Se in Al31Ga17N48 by HSE (32% exact exchange) with Kumagai-Oba charge correction → (+1/−1) charge transition level (CTL) depth 0.0280 eV, effective electron correlation energy U 0.0863 eV, photoionization energy 0.928 eV
Ge in strained Al₃₂Ga₁₆N₄₈ (ε = +1.3%) by VASP (PBEsol, Makov-Payne) → (+1/−1) charge transition level (CTL) depth -0.331 eV, effective electron correlation energy U 0.758 eV, photoionization energy 1.26 eV